Computed values

DFT-r2SCAN run on Ba3Rh4Ge16 (barium rhodium germanide) in I4/mmm, tetragonal finished: elastic stiffness constant C11 = 124 GPa, elastic stiffness constant C12 = 71.1 GPa, elastic stiffness constant C13 = 67.6 GPa, elastic stiffness constant C33 = 114 GPa, elastic stiffness constant C44 = 19.2 GPa, elastic stiffness constant C66 = 39.0 GPa
r2SCAN+rVV10 run on Ba3Sn2Sb2 in C2/m finished: elastic stiffness constant C11 = 69.6 GPa, elastic stiffness constant C12 = 7.6 GPa, elastic stiffness constant C13 = 21.5 GPa, elastic stiffness constant C22 = 66.8 GPa, elastic stiffness constant C23 = 33.3 GPa, elastic stiffness constant C33 = 60.0 GPa
r2SCAN+rVV10 run on CeSbTe in P4/nmm, tetragonal finished: elastic stiffness constant C11 = 112 GPa, elastic stiffness constant C12 = 52.6 GPa, elastic stiffness constant C13 = 28.5 GPa, elastic stiffness constant C33 = 97.4 GPa, elastic stiffness constant C44 = 30.6 GPa, elastic stiffness constant C66 = 64.4 GPa
DFT-r2SCAN run on intermetallic Nb2RhPt in P4/mmm, tetragonal finished: elastic stiffness constant C11 = 312 GPa, elastic stiffness constant C12 = 239 GPa, elastic stiffness constant C13 = 166 GPa, elastic stiffness constant C33 = 428 GPa, elastic stiffness constant C44 = 135 GPa, elastic stiffness constant C66 = 153 GPa
DFT-r2SCAN run on Ni3Cu in I4/mmm finished: elastic stiffness constant C11 = 273 GPa, elastic stiffness constant C12 = 172 GPa, elastic stiffness constant C13 = 171 GPa, elastic stiffness constant C33 = 270 GPa, elastic stiffness constant C44 = 131 GPa, elastic stiffness constant C66 = 124 GPa
DFT-r2SCAN run on Y3FeSe (yttrium iron selenide) in P21/m, monoclinic finished: elastic stiffness constant C46 = 5.5 GPa
DFT-r2SCAN run on YZrF7 (yttrium zirconium fluoride) in P21, monoclinic finished: elastic stiffness constant C11 = 95.1 GPa, elastic stiffness constant C12 = 55.7 GPa, elastic stiffness constant C13 = 23.7 GPa, elastic stiffness constant C22 = 67.5 GPa, elastic stiffness constant C23 = 16.1 GPa, elastic stiffness constant C33 = 133 GPa
DFT-r2SCAN run on LaScMg2Ag4 in R-3m finished: elastic stiffness constant C11 = 103 GPa, elastic stiffness constant C12 = 54.8 GPa, elastic stiffness constant C13 = 51.2 GPa, elastic stiffness constant C33 = 71.1 GPa, elastic stiffness constant C44 = 18.7 GPa, elastic stiffness constant C14 = -5.1 GPa
DFT-r2SCAN run on intermetallic PrCu2In in Fm-3m, cubic finished: elastic stiffness constant C11 = 136 GPa, elastic stiffness constant C12 = 59.1 GPa, elastic stiffness constant C44 = 26.4 GPa
DFT-r2SCAN run on LaNi2B2 (lanthanum nickel boride) in C2/c, monoclinic finished: elastic stiffness constant C46 = -15.1 GPa
DFT-r2SCAN run on intermetallic VMoRu2 in P4/mmm, tetragonal finished: elastic stiffness constant C11 = 461 GPa, elastic stiffness constant C12 = 158 GPa, elastic stiffness constant C13 = 220 GPa, elastic stiffness constant C33 = 403 GPa, elastic stiffness constant C44 = 111 GPa, elastic stiffness constant C66 = 82.4 GPa
DFT-r2SCAN run on intermetallic VPd9Zn2 in P4/mmm, tetragonal finished: elastic stiffness constant C11 = 214 GPa, elastic stiffness constant C12 = 162 GPa, elastic stiffness constant C13 = 154 GPa, elastic stiffness constant C33 = 209 GPa, elastic stiffness constant C44 = 81.7 GPa, elastic stiffness constant C66 = 87.3 GPa
DFT-r2SCAN run on Cr3RhAs4 (chromium rhodium arsenide) in P2/m, monoclinic finished: elastic stiffness constant C46 = -6.3 GPa
DFT-r2SCAN run on intermetallic TmMgSn in I4/mmm, tetragonal finished: elastic stiffness constant C11 = 117 GPa, elastic stiffness constant C12 = 53.0 GPa, elastic stiffness constant C13 = 23.7 GPa, elastic stiffness constant C33 = 141 GPa, elastic stiffness constant C44 = 32.2 GPa, elastic stiffness constant C66 = 70.1 GPa
r2SCAN+rVV10 run on AgOF2 in C2, monoclinic finished: elastic stiffness constant C46 = 0.9 GPa
DFT-r2SCAN run on Ir3Ge4 in C2/m finished: elastic stiffness constant C44 = 66.7 GPa, elastic stiffness constant C55 = 69.3 GPa, elastic stiffness constant C66 = 70.6 GPa, elastic stiffness constant C15 = -18.1 GPa, elastic stiffness constant C25 = -5.2 GPa, elastic stiffness constant C35 = 26.8 GPa
r2SCAN+U run on MgVP2O7 in P-1 finished: elastic stiffness constant C24 = -31.2 GPa, elastic stiffness constant C25 = -0.3 GPa, elastic stiffness constant C26 = -7.7 GPa, elastic stiffness constant C34 = -29.8 GPa, elastic stiffness constant C35 = 2.8 GPa, elastic stiffness constant C36 = -10.1 GPa
DFT-r2SCAN run on CaAg2SnS4 (calcium silver tin sulfide) in I222, orthorhombic finished: elastic stiffness constant C44 = 4.0 GPa, elastic stiffness constant C55 = 8.6 GPa, elastic stiffness constant C66 = 2.9 GPa
DFT-r2SCAN run on intermetallic ZrTa2Fe3 in P4/mmm, tetragonal finished: elastic stiffness constant C11 = 312 GPa, elastic stiffness constant C12 = 117 GPa, elastic stiffness constant C13 = 111 GPa, elastic stiffness constant C33 = 322 GPa, elastic stiffness constant C44 = 56.1 GPa, elastic stiffness constant C66 = 60.2 GPa
r2SCAN+rVV10 run on C22H24O16Pr2 in P-1, triclinic finished: elastic stiffness constant C11 = 46.7 GPa, elastic stiffness constant C12 = 6.6 GPa, elastic stiffness constant C13 = 12.5 GPa, elastic stiffness constant C22 = 32.5 GPa, elastic stiffness constant C23 = 17.1 GPa, elastic stiffness constant C33 = 75.5 GPa
r2SCAN+rVV10 run on Ba12Pt5As (barium platinum arsenide) in C2/m, monoclinic finished: elastic stiffness constant C46 = -1.8 GPa
r2SCAN+rVV10 run on gallium monosulfide (GaS) in P-6m2, hexagonal finished: elastic stiffness constant C11 = 124 GPa, elastic stiffness constant C12 = 33.5 GPa, elastic stiffness constant C13 = 10.6 GPa, elastic stiffness constant C33 = 34.6 GPa, elastic stiffness constant C44 = 10.2 GPa
r2SCAN+rVV10 run on C10H16N2S2 in C2/c, monoclinic finished: elastic stiffness constant C11 = 32.5 GPa, elastic stiffness constant C12 = 10.8 GPa, elastic stiffness constant C13 = 10.4 GPa, elastic stiffness constant C22 = 17.7 GPa, elastic stiffness constant C23 = 12.0 GPa, elastic stiffness constant C33 = 17.0 GPa
DFT-r2SCAN run on intermetallic Zr3Ni2PtAl3 in P-62m, hexagonal finished: elastic stiffness constant C11 = 222 GPa, elastic stiffness constant C12 = 85.3 GPa, elastic stiffness constant C13 = 142 GPa, elastic stiffness constant C33 = 183 GPa, elastic stiffness constant C44 = 83.6 GPa